Simulation summary

1. Ge2NiPt in Pmn21, (100) surface plane, film thickness 3.6 Å: PBE average DOS within approximately ±0.2 eV of the Fermi level 0.430 states/eV per atom